Calculated properties

BaMg6Ag4 in P-6m2, neutral Ag-on-Mg antisite (12-fold site), 33-atom cell, from the pure elements | HSE06 (remark: doubtful: it includes the strain energy of another functional's geometry) | defect formation enthalpy ΔH_f: 0.1 eV
Ta₂VN₃ in P6̄m2, hexagonal, O-on-N substitution (O_{N}) (next to 6 Ta), 1-in-12 replacement | PBEsol | density of electronic states g(E) within roughly 0.4 eV on either side of the Fermi level: 0.161 states/eV per atom
CaMg₂Ir in Cmcm, orthorhombic | v2-sregTM | density of electronic states g(E) within roughly 0.2 eV on either side of the Fermi level: 0.430 states/eV per atom
YCu₂Zn in Pnma, orthorhombic | MVS | density of electronic states g(E) within roughly 0.4 eV on either side of the Fermi level: 0.486 states/eV per atom
ScIrRuAs₂ in F222, orthorhombic | SevenNet-0 (machine-learned potential) | atomic volume: 17 Å³/atom
SnS in Amm2, orthorhombic, Al-on-Sn substitution (Al_{Sn}) (4-fold site), 4.17% Al doping | HSE06 | density of electronic states g(E) within roughly 0.4 eV on either side of the Fermi level: 0.101 states/eV per atom
Pb6Cd2TeSSe6 in I4mm | r2SCAN | E_f: -0.6 eV atom⁻¹
(001)-oriented Pd₈AgZn₂ surface in Immm, orthorhombic, 11.9 Å thick film | r2SCAN+SOC | E_vac − E_F: 4.9 eV